According to r2SCAN meta-GGA, a titanium dopant on an aluminum site in Mo3Al in #223 has a relaxation volume V_rel calculated with a supercell of 216 lattice sites of 3.0 Å3, a d_min(defect–Mo) of 2.78 angstrom and a QTAIM charge of the Ti defect atom of 1.21 e. At the scalar-relativistic MP2 level, the potassium–titanium neutral-atom pair in isolation (lowest-energy electronic solution found, head-on encounter, energy as ECM) (remark: not checked against measurements; less sure, as one determinant describes the pair poorly) shows a minimum interatomic separation R_min in a collision at 1 eV of 2.408 angstrom, a minimum interatomic separation R_min in a collision at 3 eV of 1.942 angstrom and a minimum interatomic separation R_min in a collision at 1000 eV of 0.4794 angstrom. According to r²SCAN + a Boltzmann size-effect model, half-Heusler MgPtSb (monocrystalline with (110) top facet, current flow in the plane of that facet and normal to [1-10], zero surface specularity) (remark: not checked against measurements; its bulk resistivity comes from a calculation that missed its lab check) has a 295 K resistivity of a square nanowire, 5 nm × 5 nm cross-section of 32.6 μΩ cm, a 295 K resistivity of a square nanowire, 10 nm × 10 nm cross-section of 22.3 μΩ cm and a 295 K resistivity of a square nanowire, 20 nm × 20 nm cross-section of 16.8 μΩ cm. According to scalar-relativistic LDA, the technetium–cesium neutral-atom pair in isolation (lowest state found, E(AB) − E(A) − E(B)) (remark: not checked against measurements) has an interatomic potential energy U(r) at r = 1.4 Å of 48.05 eV, an interatomic potential energy U(r) at r = 1.5 Å of 30.91 eV, an interatomic potential energy U(r) at r = 1.6 Å of 19.36 eV, an interatomic potential energy U(r) at r = 1.8 Å of 6.449 eV, an interatomic potential energy U(r) at r = 2 Å of 1.129 eV and an interatomic potential energy U(r) at r = 2.2 Å of -0.705 eV. At the DFT-LDA level, a 5-layer stack of WS2 in AbA CaC AbA BcB CaC stacking (sites lettered from the bottom, anions in capitals) (remark: not checked against measurements) shows a separation of the closest atomic planes of layers 1 and 2 (numbered bottom to top) of 2.939 angstrom, a separation of the closest atomic planes of layers 2 and 3 (numbered bottom to top) of 2.944 angstrom, a separation of the closest atomic planes of layers 3 and 4 (numbered bottom to top) of 2.943 angstrom and a separation of the closest atomic planes of layers 4 and 5 (numbered bottom to top) of 2.937 angstrom. At the ωB97M-V/C-PCM//B3LYP-D4 level, Sn-O bond breaking (Sn-oxo resist model cluster: Sn(CH3)(OH)2-OSn(OH)2CH3, reagent: HCl, solvent: water) (route starting with metal binding of the new group, in 1 M pre-associated etchant with 3 extra explicit solvent waters) (remark: this method missed its lab check; the metal has fewer neighbors than in many solids, so may react far more easily than its film; the metal may hold too few waters; ωB97M-V's barriers on metals are below measured ones; forms with a further bridge, which can be much lower, were left out) shows a Gibbs free energy barrier at 25 °C (largest rise from the reactants or any preceding minimum) of 35.2 kJ mol⁻¹ and a log10 of the Eyring rate constant per bond (s⁻¹) at 25 °C and 1 M preassociated etchant of 6.6. According to RPBE//rev-vdW-DF2, ZnI2 in #142 (remark: not checked against measurements) has a ΔHf (from solid Zn and I₂ gas) of -0.64 eV/atom. According to rev-vdW-DF2 on r²SCAN+rVV10 geometries, lone In atom on a substrate-free h-BN monolayer having a divacancy (remark: not checked against measurements; leaving the opening costs more) has a barrier to cross the sheet from its landing position of 0.51 eV. At the r²SCAN ΔSCF on r²SCAN+rVV10 geometries level, an O atom (bonded to C and In) of gaseous isopropoxodimethylindium (InMe2(OiPr)) (isolated molecule) (remark: its lab check passed, but lacked some of these elements) shows an O 1s binding energy (referenced to the vacuum level, calibrated to one measured line) of 535.75 eV, a ΔEB(O 1s) relative to O bound to 2 H in H2O(g) of -4.15 eV, an initial-state O 1s chemical shift referenced to O bonded to 2 H atoms in the free H2O molecule of -1.48 eV and a final-state contribution to the O 1s core-level shift relative to O bonded to 2 H in gas-phase H2O of -2.67 eV. At the r²SCAN+rVV10 with HSE06 band edges level, tantalum in an interstitial position in tellurantimony (Sb2Te3) (growth conditions chosen to minimise the dopant's formation energy, Ta chemical potential -0.84 eV referenced to the element) (remark: an unsure finite-size correction; a lower state may be missing; not checked against measurements) shows an E_form at the VBM (q = +3) of 2.08 eV, an E_form at the VBM (q = +2) of 2.28 eV, an E_form at the VBM (q = +1) of 2.56 eV, an E_form at the VBM (q = 0) of 2.85 eV, an E_form at the VBM (q = -1) of 3.23 eV and a formation energy for EF in the middle of the band gap of 2.71 eV. According to r²SCAN on r²SCAN+rVV10 geometries, reacted atomic H (turned into H2 (with H from the slab, with no bond to the surface)) on TiN(111) with a mixed O/OH termination (O:OH = 2:1) filling all sites of the next N layer (θ = 1.08 nm⁻²) (remark: an idealized termination; other products may be lower) has a work function after adsorption of 4.07 eV. According to PBEsol on r²SCAN+rVV10 geometries, N substituting for O at the 180° domain wall on (100) in ferroelectric orthorhombic (Pca2_1) HfO2 (with the tetragonal pattern reversed and the polar layers in register, charge -1, defect at (0.25, 0.25, 0.25) of the non-polar parent's cell, 4-fold O site, one defect per 51 Å² of wall, wall moving with oxygen crossing the cation plane) (remark: not checked against measurements; uncorrected for its images' field, which can attract the wall) has a barrier to the wall stepping through the defect in the more favourable direction of 0.057 eV, a barrier to the wall stepping through the defect in the less favorable direction of 0.190 eV, an Ea for domain-wall motion past the defect (overall, easy direction) of 0.249 eV and an overall migration barrier of the domain wall past the defect in the harder direction of 0.250 eV. At the TASK on r²SCAN geometries level, R3m InGaZnO4 with 25% of the In atoms replaced by Ta (3.1×10²¹ cm⁻³) (host crystal with unmixed Ga and Zn layers at its undoped r2SCAN lattice constants, regularly spaced neutral dopants, without spin-orbit effects) (remark: the same calculation in HSE06 missed its lab check; the band is ill-defined, so it's taken as rigid; the Fermi level is uncertain; dopant states pin the Fermi level, so the carrier count is an estimate) shows a Fermi energy measured from the top of the valence band of 4.286 eV and an optical band gap widening of 1.623 eV. At the rev-vdW-DF2 level, cleavage of hydrogen from surface-bound CH2C(CH)C(CH2)CH2, with CH2C(C)C(CH2)CH2 and H both staying adsorbed, on RuAl(100) terminated by aluminum (remark: this method missed its lab check) shows an energy barrier for the surface reaction from the adsorbed initial state of 1.35 eV. At the rev-vdW-DF2 level, the reaction CH2CHC* → CHCHC* + H* on Sc/Si-terminated ScSi(010) (axes c < a < b) shows a stretched C-H bond length in the TS geometry (bond breaking) of 1.65 angstrom, an abs(ν_imag) at the TS, rigid slab of 1073 cm-1, a net Bader charge of the adsorbate at the transition state of -2.23 e and a ZPVE correction to the forward barrier height of -0.14 eV. At the transition-state theory on RPBE with r²SCAN+rVV10's prefactor level, an isolated Al adatom on Al(111) with 0.25 ML of Ge substituted into the surface layer (remark: not checked against measurements; the added element's arrangement is assumed; the prefactor is assumed, and may be tenfold off; only a scale, as the barrier is under 3 kT) shows a rate per path of the adatom exchange mechanism with a surface-layer atom at 400 °C of 2.1e+11 s⁻¹. According to HSE06 hybrid DFT, a palladium dopant on a silicon site in 4H-SiC in #186 (at a hexagonal (h) Si lattice site, total spin moment 1 μB in the +1 charge state and 2 μB in the 0 charge state) (remark: such energies were too low in their lab check) has a vertical luminescence energy for conduction-band electron capture, initial defect charge +1 of 1.91 eV, a vertical optical transition energy for electron ionization at q = 0 of 2.47 eV, a vertical emission energy for recombination of a valence band hole with the defect in charge state 0 of 0.67 eV and an E_abs for hole photoemission to the valence band from q = +1 (vertical) of 1.23 eV. According to DD-r²SCAN, carbon in an interstitial position in beta-Si3N4 in #176 (M_tot = 2 μ_B at q = 0, M_tot = 1 μ_B at q = -1) (remark: such values missed their lab check) has an emission linewidth at 0 K for electron capture by the 0 charge state of 0.48 eV and a full width at half maximum of the emission band at 0 K for hole capture at charge -1 of 0.59 eV. At the binary-encounter-Bethe (BEB) theory on Hartree-Fock orbitals with an ωB97M-V threshold level, gaseous AlH2(SH) (name: dihydrido(sulfanyl)aluminium) (remark: not checked against measurements) shows a total electron-impact ionization cross section at the peak of 7.94 Å² and an electron kinetic energy at the ionisation cross-section peak (E_peak) of 58 eV. According to DD-r²SCAN, a chlorine dopant on an oxygen site in C-type Y2O3 (most stable geometry for each charge state) (remark: the supercell may bias an open shell's anisotropy; not checked against measurements) has a biaxial strain coefficient of the defect formation energy ((001) plane, tensile positive), lowest value over all orientations, charge state -1, Fermi energy at the valence-band edge of -184 meV/%, a largest (most positive) strain derivative of the formation energy among defect orientations, (001) biaxial tension, charge state -1, Fermi level at the valence band maximum of -122 meV/%, a dE_f/dε for uniaxial stress ∥ [110] (ε > 0 in tension, q = -1, EF = E_VBM, min. over orientations) of -127 meV/% and a max ∂E_form/∂ε for [110] uniaxial stress, tension positive, maximum taken over orientations, charge state q = -1, εF = VBM of -22 meV/%. At the r²SCAN+rVV10//rev-vdW-DF2 level, CF3C(O)CO(ads) → CF3CO(ads) + CO(ads) on Rh(211) (remark: the same calculation in rev-vdW-DF2 missed its lab check; the slab's lower magnetic state isn't used) shows an energy barrier for the surface reaction from the adsorbed initial state of 0.41 eV. At the ωB97M-V/SMD//B3LYP-D4 level, the aqueous Si(OSiH3)(GeH3)2-GeH3 + HO2⁻ reaction (oxidation at the Si–Ge bond, cluster model of SiGe under native oxide) (3 extra explicit H2O, [etchant] = 1 M, multistep oxidation pathway) (remark: this method missed its lab check; no saddle was found, so a constrained structure stands in for it; in ωB97M-V/SMD it lies below a neighboring minimum, so is no barrier from that side) shows a Gibbs free energy of the first transition state (Si-O bond formation) relative to the separated reactants at 25 °C of 23.0 kJ mol⁻¹. According to LAK + Boltzmann transport with a constant mean free path, orthorhombic perovskite SrNbO3 (r2SCAN cell and atomic positions, with b > c > a) (remark: the same calculation in r2SCAN missed its lab check) has an effective carrier density derived from the magnitude of the averaged Hall coefficient at 295 K of 2.03 ×10²² cm⁻³ and a Hall mobility μH at 295 K per nanometer of mean free path of 2.08 cm²/(V s). At the scalar-relativistic MP2 level, the niobium–lutetium neutral-atom pair in isolation (lowest-energy electronic solution found, head-on encounter, energy as ECM) (remark: not checked against measurements; less sure, as one determinant describes the pair poorly) shows a minimum interatomic separation R_min in a collision at 1 eV of 1.818 angstrom.